Relaxed structures from a DFT study of H at the Σ3 (111)[1-10] symmetric tilt grain boundary in bcc Ta

They can include metastable forms and reference structures, such as a clean host or a free molecule. Learned potentials proposed many of the starting structures, and made any amorphous part.

A slab (HTa118, net moment 1.7 μB), relaxed in r2SCAN with the first 15 atoms held:
119
Lattice="9.3474 0 0 4.6737 8.0951 0 0 0 40.89" pbc="T T F"
Ta 4.674 0.081 19.424
Ta 2.422 3.983 19.418
Ta 6.926 3.983 19.418
Ta 4.675 8.084 19.473
Ta 2.164 1.237 20.904
Ta 7.184 1.237 20.904
Ta 4.674 2.682 20.896
Ta 9.348 3.675 20.901
Ta 4.674 5.579 20.894
Ta 7.875 6.229 20.901
Ta 10.821 6.229 20.901
Ta 4.675 8.074 22.334
Ta 4.674 0.076 22.375
Ta 2.42 3.981 22.373
Ta 6.929 3.981 22.373
Ta 4.67 5.327 6.448
Ta 9.352 5.319 6.459
Ta 4.678 2.635 7.216
Ta 9.346 2.636 7.232
Ta 7.014 6.771 7.193
Ta 11.681 6.777 7.189
Ta 7.014 4.112 7.992
Ta 11.688 4.109 7.985
Ta 4.669 7.966 8.041
Ta 9.345 7.964 8.036
Ta 2.333 1.352 8.802
Ta 7.009 1.363 8.804
Ta 4.669 5.349 9.05
Ta 9.351 5.343 9.073
Ta 4.654 2.636 9.868
Ta 9.358 2.664 9.897
Ta 7.011 6.743 9.963
Ta 11.683 6.75 9.961
Ta 9.345 0.006 10.865
Ta 2.321 4.013 10.874
Ta 7.072 4.014 10.873
Ta 9.347 8.083 10.879
H 5.25 3.715 11.344
Ta 2.333 1.318 11.827
Ta 7.023 1.308 11.827
Ta 4.647 5.45 11.863
Ta 9.357 5.392 11.862
Ta 4.659 2.644 12.816
Ta 9.352 2.689 12.768
Ta 7.018 6.729 12.812
Ta 11.67 6.741 12.808
Ta 2.329 4.033 13.744
Ta 4.674 8.083 13.698
Ta 7.033 4.032 13.765
Ta 9.344 8.063 13.757
Ta 2.33 1.331 14.696
Ta 7.022 1.33 14.697
Ta 4.675 5.392 14.709
Ta 9.349 5.376 14.813
Ta 4.673 2.674 15.6
Ta 9.35 2.662 15.661
Ta 6.995 6.743 15.66
Ta 11.7 6.743 15.662
Ta 7.051 4.053 16.596
Ta 11.645 4.053 16.592
Ta 9.347 8.027 16.608
Ta 4.673 8.081 16.595
Ta 2.364 1.349 17.569
Ta 6.982 1.349 17.573
Ta 4.673 5.346 17.571
Ta 9.349 5.383 18.206
Ta 4.673 2.681 18.311
Ta 9.348 2.557 18.444
Ta 6.898 6.793 18.447
Ta 11.797 6.794 18.448
Ta 9.348 2.546 23.363
Ta 6.897 6.79 23.364
Ta 11.799 6.79 23.364
Ta 4.675 2.675 23.484
Ta 9.348 5.375 23.58
Ta 2.366 1.344 24.228
Ta 6.983 1.344 24.228
Ta 4.675 5.341 24.226
Ta 7.056 4.052 25.185
Ta 11.641 4.052 25.185
Ta 9.348 8.024 25.185
Ta 4.675 8.073 25.204
Ta 4.675 2.676 26.197
Ta 9.348 2.663 26.155
Ta 7 6.731 26.156
Ta 11.697 6.731 26.156
Ta 9.348 5.374 27.007
Ta 2.329 1.322 27.102
Ta 7.02 1.322 27.102
Ta 4.675 5.383 27.1
Ta 7.026 4.035 28.024
Ta 11.671 4.035 28.023
Ta 9.348 8.055 28.024
Ta 4.675 8.073 28.125
Ta 4.675 2.675 28.973
Ta 9.348 2.699 29.024
Ta 7.03 6.712 29.025
Ta 11.666 6.713 29.025
Ta 2.324 1.316 29.934
Ta 7.025 1.317 29.934
Ta 4.674 5.387 29.934
Ta 9.348 5.372 29.947
Ta 2.327 4.025 30.853
Ta 7.021 4.026 30.853
Ta 4.675 8.068 30.925
Ta 9.349 8.056 30.853
Ta 4.675 2.671 31.744
Ta 9.349 2.641 31.989
Ta 6.988 6.729 31.99
Ta 11.708 6.73 31.99
Ta 9.348 5.368 32.748
Ta 2.415 1.364 32.774
Ta 6.935 1.366 32.774
Ta 4.673 5.279 32.775
Ta 2.339 4.016 33.545
Ta 7.009 4.021 33.545
Ta 4.674 8.066 33.49
Ta 9.35 8.067 33.545
Ta 4.675 2.668 34.38

A slab (HTa118, net moment 1.7 μB), relaxed in r2SCAN with the first 15 atoms held:
119
Lattice="9.3474 0 0 4.6737 8.0951 0 0 0 40.89" pbc="T T F"
Ta 4.674 0.081 19.424
Ta 2.422 3.983 19.418
Ta 6.926 3.983 19.418
Ta 4.675 8.084 19.473
Ta 2.164 1.237 20.904
Ta 7.184 1.237 20.904
Ta 4.674 2.682 20.896
Ta 9.348 3.675 20.901
Ta 4.674 5.579 20.894
Ta 7.875 6.229 20.901
Ta 10.821 6.229 20.901
Ta 4.675 8.074 22.334
Ta 4.674 0.076 22.375
Ta 2.42 3.981 22.373
Ta 6.929 3.981 22.373
Ta 4.676 5.323 6.442
Ta 9.352 5.301 6.459
Ta 4.69 2.633 7.216
Ta 9.355 2.614 7.232
Ta 7.024 6.754 7.186
Ta 11.686 6.764 7.189
Ta 7.017 4.098 7.989
Ta 11.695 4.1 7.988
Ta 9.352 7.946 8.038
Ta 4.684 7.952 8.033
Ta 2.344 1.349 8.805
Ta 7.029 1.346 8.779
Ta 4.677 5.337 9.057
Ta 9.353 5.328 9.073
Ta 9.355 2.649 9.9
Ta 4.659 2.677 9.867
Ta 7.013 6.724 9.962
Ta 11.689 6.737 9.962
Ta 2.337 4.002 10.877
Ta 7.028 4.011 10.875
Ta 9.331 8.03 10.871
Ta 4.692 8.081 10.864
H 5.291 1.653 11.363
Ta 2.324 1.31 11.826
Ta 7.092 1.307 11.839
Ta 4.677 5.39 11.859
Ta 9.349 5.379 11.863
Ta 4.651 2.705 12.815
Ta 9.365 2.687 12.77
Ta 7.024 6.725 12.811
Ta 11.678 6.733 12.814
Ta 7.02 4.033 13.744
Ta 4.678 8.082 13.698
Ta 11.673 4.042 13.751
Ta 9.342 8.059 13.771
Ta 2.326 1.331 14.698
Ta 7.027 1.328 14.696
Ta 4.674 5.383 14.71
Ta 9.346 5.379 14.815
Ta 4.672 2.68 15.599
Ta 9.349 2.661 15.662
Ta 6.998 6.74 15.663
Ta 11.701 6.745 15.662
Ta 7.05 4.053 16.592
Ta 11.641 4.056 16.596
Ta 9.347 8.033 16.608
Ta 4.678 8.081 16.596
Ta 2.367 1.35 17.574
Ta 6.983 1.35 17.571
Ta 4.675 5.349 17.571
Ta 9.348 5.38 18.205
Ta 4.674 2.683 18.311
Ta 9.348 2.558 18.444
Ta 6.899 6.794 18.448
Ta 11.797 6.795 18.448
Ta 9.348 2.546 23.363
Ta 6.897 6.79 23.364
Ta 11.799 6.79 23.364
Ta 4.675 2.675 23.484
Ta 9.348 5.375 23.578
Ta 2.366 1.344 24.229
Ta 6.983 1.344 24.229
Ta 4.675 5.34 24.227
Ta 7.056 4.051 25.185
Ta 11.641 4.051 25.185
Ta 9.348 8.024 25.186
Ta 4.675 8.073 25.204
Ta 4.675 2.676 26.197
Ta 9.348 2.662 26.156
Ta 7 6.731 26.156
Ta 11.697 6.731 26.156
Ta 9.348 5.374 27.008
Ta 2.329 1.322 27.102
Ta 7.02 1.322 27.102
Ta 4.675 5.383 27.1
Ta 7.026 4.034 28.024
Ta 11.671 4.034 28.024
Ta 9.348 8.055 28.024
Ta 4.675 8.073 28.124
Ta 4.675 2.675 28.974
Ta 9.348 2.699 29.024
Ta 7.03 6.712 29.025
Ta 11.667 6.713 29.025
Ta 2.324 1.315 29.934
Ta 7.026 1.316 29.934
Ta 4.674 5.387 29.934
Ta 9.348 5.372 29.947
Ta 2.327 4.025 30.854
Ta 7.021 4.026 30.854
Ta 4.675 8.067 30.926
Ta 9.349 8.056 30.854
Ta 4.675 2.671 31.744
Ta 9.349 2.641 31.99
Ta 6.989 6.729 31.99
Ta 11.708 6.729 31.99
Ta 2.415 1.363 32.775
Ta 6.935 1.365 32.775
Ta 4.674 5.28 32.776
Ta 9.348 5.367 32.75
Ta 2.339 4.016 33.546
Ta 7.009 4.02 33.546
Ta 4.674 8.066 33.492
Ta 9.35 8.067 33.546
Ta 4.675 2.668 34.38

A slab (HTa118, net moment 1 μB), relaxed in r2SCAN with the first 15 atoms held:
119
Lattice="9.3474 0 0 4.6737 8.0951 0 0 0 40.89" pbc="T T F"
Ta 4.674 0.081 19.424
Ta 2.422 3.983 19.418
Ta 6.926 3.983 19.418
Ta 4.675 8.084 19.473
Ta 2.164 1.237 20.904
Ta 7.184 1.237 20.904
Ta 4.674 2.682 20.896
Ta 9.348 3.675 20.901
Ta 4.674 5.579 20.894
Ta 7.875 6.229 20.901
Ta 10.821 6.229 20.901
Ta 4.675 8.074 22.334
Ta 4.674 0.076 22.375
Ta 2.42 3.981 22.373
Ta 6.929 3.981 22.373
Ta 4.674 5.307 6.483
Ta 9.348 5.307 6.49
Ta 7.009 6.761 7.215
Ta 11.687 6.76 7.215
Ta 4.674 2.616 7.27
Ta 9.348 2.62 7.26
Ta 7.01 4.1 8.018
Ta 11.685 4.099 8.018
Ta 9.348 7.944 8.065
Ta 4.674 7.951 8.065
Ta 2.339 1.347 8.827
Ta 7.009 1.347 8.827
Ta 4.674 5.33 9.091
Ta 9.348 5.332 9.099
Ta 4.674 2.65 9.927
Ta 9.348 2.653 9.919
Ta 7.012 6.736 9.986
Ta 11.684 6.736 9.986
Ta 2.334 4 10.901
Ta 7.015 4 10.901
Ta 4.674 8.085 10.88
Ta 9.348 8.076 10.904
Ta 2.33 1.311 11.829
Ta 7.018 1.311 11.829
Ta 4.674 5.392 11.871
Ta 9.348 5.386 11.889
Ta 4.674 2.673 12.767
Ta 9.348 2.685 12.774
Ta 7.021 6.729 12.823
Ta 11.675 6.729 12.823
Ta 4.674 8.081 13.707
Ta 2.33 4.031 13.751
Ta 7.019 4.031 13.751
Ta 9.348 8.07 13.759
Ta 2.327 1.33 14.699
Ta 7.021 1.33 14.699
Ta 4.674 5.386 14.714
Ta 9.348 5.376 14.823
Ta 4.674 2.676 15.589
Ta 9.348 2.659 15.664
Ta 6.998 6.742 15.667
Ta 11.698 6.742 15.667
Ta 7.049 4.051 16.593
Ta 11.646 4.051 16.593
Ta 9.348 8.034 16.608
Ta 4.674 8.079 16.6
Ta 2.366 1.349 17.575
Ta 6.982 1.349 17.575
Ta 4.674 5.346 17.575
Ta 9.348 5.382 18.202
Ta 4.674 2.681 18.31
Ta 9.348 2.558 18.444
Ta 6.9 6.794 18.448
Ta 11.796 6.794 18.449
Ta 9.348 2.547 23.362
Ta 6.896 6.788 23.364
Ta 11.8 6.789 23.364
Ta 4.674 2.675 23.485
Ta 9.349 5.375 23.578
Ta 2.366 1.344 24.228
Ta 6.983 1.344 24.228
Ta 4.675 5.34 24.231
Ta 7.057 4.051 25.186
Ta 11.64 4.051 25.186
Ta 9.348 8.025 25.184
Ta 4.675 8.073 25.203
Ta 4.675 2.676 26.199
Ta 9.349 2.663 26.155
Ta 6.999 6.731 26.156
Ta 11.699 6.731 26.156
Ta 9.349 5.378 27.007
Ta 2.326 1.325 27.102
Ta 7.024 1.325 27.102
Ta 4.675 5.381 27.104
Ta 7.028 4.035 28.03
Ta 11.669 4.035 28.03
Ta 9.349 8.063 28.014
Ta 4.675 8.068 28.119
Ta 4.675 2.675 28.977
Ta 9.349 2.695 29.029
Ta 7.033 6.718 29.023
Ta 11.665 6.719 29.023
Ta 2.316 1.317 29.936
Ta 7.035 1.318 29.937
Ta 4.675 5.383 29.935
Ta 9.349 5.39 29.942
Ta 7.03 4.025 30.86
Ta 11.668 4.024 30.859
Ta 4.676 8.054 30.923
Ta 9.35 8.076 30.855
Ta 4.675 2.674 31.75
Ta 9.349 2.627 32.02
Ta 6.99 6.741 31.979
Ta 11.708 6.741 31.979
Ta 9.35 5.416 32.729
Ta 2.416 1.346 32.768
Ta 6.937 1.348 32.768
Ta 4.676 5.265 32.782
Ta 2.313 3.979 33.544
Ta 7.037 3.982 33.546
Ta 4.677 8.015 33.492
Ta 9.352 8.094 33.57
H 9.363 3.754 33.768
Ta 4.677 2.706 34.382

A slab (HTa118, net moment 0.4 μB), relaxed in r2SCAN with the first 15 atoms held:
119
Lattice="9.3474 0 0 4.6737 8.0951 0 0 0 40.89" pbc="T T F"
Ta 4.674 0.081 19.424
Ta 2.422 3.983 19.418
Ta 6.926 3.983 19.418
Ta 4.675 8.084 19.473
Ta 2.164 1.237 20.904
Ta 7.184 1.237 20.904
Ta 4.674 2.682 20.896
Ta 9.348 3.675 20.901
Ta 4.674 5.579 20.894
Ta 7.875 6.229 20.901
Ta 10.821 6.229 20.901
Ta 4.675 8.074 22.334
Ta 4.674 0.076 22.375
Ta 2.42 3.981 22.373
Ta 6.929 3.981 22.373
Ta 4.673 5.307 6.483
Ta 9.348 5.307 6.49
Ta 7.009 6.761 7.216
Ta 11.687 6.761 7.216
Ta 4.674 2.616 7.271
Ta 9.348 2.62 7.261
Ta 7.011 4.1 8.018
Ta 11.686 4.1 8.018
Ta 9.348 7.944 8.065
Ta 4.674 7.951 8.066
Ta 2.339 1.347 8.827
Ta 7.01 1.347 8.827
Ta 4.674 5.33 9.091
Ta 9.348 5.332 9.1
Ta 4.675 2.65 9.928
Ta 9.348 2.653 9.92
Ta 7.012 6.736 9.987
Ta 11.684 6.736 9.987
Ta 2.334 4 10.902
Ta 7.015 4 10.902
Ta 4.674 8.085 10.88
Ta 9.348 8.076 10.905
Ta 2.331 1.311 11.829
Ta 7.018 1.311 11.829
Ta 4.675 5.392 11.872
Ta 9.348 5.386 11.89
Ta 4.675 2.673 12.768
Ta 9.348 2.685 12.774
Ta 7.021 6.729 12.823
Ta 11.675 6.729 12.823
Ta 4.675 8.081 13.707
Ta 2.33 4.032 13.752
Ta 7.019 4.032 13.752
Ta 9.348 8.07 13.76
Ta 2.328 1.33 14.699
Ta 7.021 1.33 14.699
Ta 4.675 5.386 14.714
Ta 9.348 5.376 14.825
Ta 4.674 2.676 15.59
Ta 9.348 2.659 15.664
Ta 6.998 6.742 15.667
Ta 11.699 6.742 15.667
Ta 7.049 4.051 16.594
Ta 11.647 4.051 16.594
Ta 9.348 8.034 16.609
Ta 4.675 8.079 16.6
Ta 2.366 1.349 17.575
Ta 6.983 1.349 17.575
Ta 4.674 5.347 17.575
Ta 9.348 5.381 18.205
Ta 4.674 2.681 18.31
Ta 9.348 2.558 18.445
Ta 6.9 6.794 18.449
Ta 11.796 6.794 18.449
Ta 9.348 2.546 23.363
Ta 6.898 6.791 23.365
Ta 11.8 6.789 23.365
Ta 4.675 2.676 23.485
Ta 9.348 5.375 23.585
Ta 2.367 1.345 24.228
Ta 6.983 1.344 24.229
Ta 4.677 5.341 24.23
Ta 7.055 4.051 25.187
Ta 11.642 4.052 25.186
Ta 9.35 8.023 25.187
Ta 4.677 8.073 25.203
Ta 4.675 2.678 26.199
Ta 9.348 2.663 26.154
Ta 7.002 6.733 26.158
Ta 11.699 6.73 26.158
Ta 9.345 5.371 27.01
Ta 2.328 1.325 27.103
Ta 7.02 1.319 27.102
Ta 4.678 5.388 27.105
Ta 7.021 4.032 28.028
Ta 11.673 4.036 28.022
Ta 9.348 8.052 28.019
Ta 4.677 8.072 28.127
Ta 4.669 2.676 28.978
Ta 9.343 2.695 29.019
Ta 7.034 6.715 29.029
Ta 11.67 6.707 29.027
Ta 2.317 1.323 29.935
Ta 7.017 1.302 29.925
Ta 9.345 5.366 29.945
Ta 4.681 5.394 29.954
Ta 9.337 8.042 30.849
Ta 2.336 4.041 30.852
Ta 7.017 4.009 30.853
Ta 4.681 8.079 30.937
Ta 4.662 2.665 31.735
Ta 9.336 2.648 31.996
Ta 6.988 6.732 32.021
Ta 11.712 6.717 31.988
Ta 9.345 5.374 32.724
Ta 6.898 1.342 32.757
Ta 2.415 1.398 32.779
Ta 4.697 5.276 32.813
Ta 9.357 0.101 33.519
Ta 7.071 3.913 33.541
Ta 11.702 4.083 33.549
Ta 9.315 8.034 33.544
H 5.835 6.579 33.709
Ta 4.653 2.657 34.363
